Computed values

Ca3Rh2Ge2 in Pbcm, no. 57 / DFT-r2SCAN / resistivity times mean free path along worst axis: 104 ×10⁻¹⁶ Ω m²
ordered Zr0.5Ti0.5Zn in P4/mmm, no. 123 / DFT-r2SCAN / resistivity times mean free path along worst axis: 63.6 ×10⁻¹⁶ Ω m²
Ta3Rh5 in Cmmm, no. 65 / DFT-r2SCAN / resistivity times mean free path along worst axis: 18.2 ×10⁻¹⁶ Ω m²
BaAuIn4 in Cmcm, no. 63 / DFT-r2SCAN / resistivity times mean free path along worst axis: 26.3 ×10⁻¹⁶ Ω m²
Ag8In in I4/mmm, no. 139 / DFT-r2SCAN / resistivity times mean free path along worst axis: 10.8 ×10⁻¹⁶ Ω m²
Y3WC3 in Cmcm, no. 63 / DFT-r2SCAN / resistivity times mean free path along worst axis: 80.5 ×10⁻¹⁶ Ω m² / spin polarisation of current: 23 %
CrNi2Ir in P4/mmm, no. 123 / DFT-r2SCAN / resistivity times mean free path along worst axis: 7.79 ×10⁻¹⁶ Ω m² / spin polarisation of current: 53 %
Ti2MnFePt2Ga2 in P-4m2, no. 115 / DFT-r2SCAN / resistivity times mean free path along worst axis: 21.5 ×10⁻¹⁶ Ω m² / spin polarisation of current: 12 %
Cr2TaS6 in C2/m / r2SCAN+rVV10 / resistivity times mean free path along worst axis: 411 ×10⁻¹⁶ Ω m²
Ta4AlC2As in P-6m2 / DFT-r2SCAN / resistivity times mean free path along worst axis: 62.4 ×10⁻¹⁶ Ω m²
EuTiV2O8 in C2, no. 5 / DFT-r2SCAN / resistivity times mean free path along worst axis: 333 ×10⁻¹⁶ Ω m² / spin polarisation of current: 67 %
Pr3Cu4Sn4 in Immm, no. 71 / DFT-r2SCAN / resistivity times mean free path along worst axis: 51.7 ×10⁻¹⁶ Ω m²
Ba2Ru2Ge2C in C2/m, no. 12 / DFT-r2SCAN / resistivity times mean free path along worst axis: 56.3 ×10⁻¹⁶ Ω m²
YRuGe in I4/mmm, no. 139 / DFT-r2SCAN / resistivity times mean free path along worst axis: 62.3 ×10⁻¹⁶ Ω m²
Sr3AuGa in C2/m, no. 12 / DFT-r2SCAN / resistivity times mean free path along worst axis: 38.6 ×10⁻¹⁶ Ω m² / spin polarisation of current: -2 %
Ba2CuTe2F2 in P-4m2 / r2SCAN+rVV10 / resistivity times mean free path along worst axis: 454 ×10⁻¹⁶ Ω m²